Formula  Case  Functional  Remark  Binding energy to a neighboring Ru vacancy (positive = attractive) [eV]  Vacancy-mediated migration barrier into an adjacent Ru vacancy [eV]
B on Ru's site in amorphous Ru50Ti50  mean over sites  r²SCAN  not checked against measurements; a learned potential made the glass; only 1 site gave a value; sites were chosen for an easy hop of the host's atom  -0.35  0.62